Computed values

HSE12 gives Ag4CuIn (Cm) a density of states within about 0.4 eV of the Fermi level of 0.219 states/eV per atom.
r2SCAN+SOC predicts that Si substituting for Ge (5-fold site) in LaCuNiGe2 (Cmme) (1 in 12) has a density of states within about 0.4 eV of the Fermi level of 0.415 states/eV per atom.
r2SCAN+rVV10 predicts that Sn at the In position in ordered ZrPdAgIn₀.₅Al₀.₅ (P-4m2) (1 in 4) has a density of states within about 0.4 eV of the Fermi level of 0.352 states/eV per atom.
DFT-r2SCAN predicts that Fe at the Ru position (next to 7 Al and 1 Mo) in MoRu₆Al₅ (Immm) (1 in 12) has a density of states within about 0.4 eV of the Fermi level of 0.533 states/eV per atom.
SCAN+rVV10 gives a neutral Ti-on-Zn antisite defect in Ti₄ZnN₂ (Cmcm) (42-atom cell) a density of states within about 0.4 eV of the Fermi level of 0.482 states/eV per atom.
DFT-PBEsol gives Co substituting for Ni in Ni2GaO4 (I41/amd) (1 in 8) a density of states within about 0.4 eV of the Fermi level of 0.438 states/eV per atom, a spin polarisation near the Fermi level of 73.04 %, a net spin moment of the cell of 11 μB and a largest spin moment on one atom of 1.278 μB.
WC predicts that La at the Sr position in SrMg₂Au (Cmcm) (1 in 8) has a density of states within about 0.4 eV of the Fermi level of 0.556 states/eV per atom.
SOGGA predicts that a neutral Zn-on-Cu antisite defect (14-fold site) in Cu₃ZnAl₂ (Imma) (24-atom cell) has a density of states within about 0.4 eV of the Fermi level of 0.213 states/eV per atom.
BEEF-vdW predicts that Mn at the Ru position (site 3 of 3) in Ru₆RhAl₇ (P4/mmm) (16.7% Mn) has a density of states within about 0.4 eV of the Fermi level of 0.669 states/eV per atom, a spin polarisation near the Fermi level of -10.51 %, a net spin moment of the cell of 2.188 μB and a largest spin moment on one atom of 2.252 μB.
GAM predicts that a neutral Ti vacancy (site 1 of 3) in Ti₄CoCu₃ (I4mm) (32-atom cell) has a density of states within about 0.4 eV of the Fermi level of 0.991 states/eV per atom.
DFT-r2SCAN gives Ga substituting for Zn (14-fold site) in Rh3NiZn4 (P4/mmm) (6.25% Ga) a density of states within about 0.4 eV of the Fermi level of 0.508 states/eV per atom.
r2SCAN+SOC predicts that a neutral Te-on-Ag antisite (site 1 of 3) in Ag5BiTe6 (C2/m) (36-atom cell) has a density of states within about 0.4 eV of the Fermi level of 0.494 states/eV per atom.
SOGGA gives La at the Pr position in PrNi₂Ge₂ (I4/mmm) (1 in 5) (remark: doubtful) a density of states within about 0.4 eV of the Fermi level of 1.628 states/eV per atom.
optB88-vdW gives a neutral Al vacancy in MgV₄AlC₂ (P-6m2) (32-atom cell) a density of states within about 0.4 eV of the Fermi level of 0.726 states/eV per atom.
TASK predicts that a neutral Al vacancy in TaRh₂Al (I4/mmm) (32-atom cell) has a density of states within about 0.4 eV of the Fermi level of 0.339 states/eV per atom.
DFT-r2SCAN gives Fe at the Ti position in Ti₂Rh (I4/mmm) (1 in 18) a density of states within about 0.4 eV of the Fermi level of 0.636 states/eV per atom, a spin polarisation near the Fermi level of 12.55 %, a net spin moment of the cell of 3.178 μB and a largest spin moment on one atom of 3.116 μB.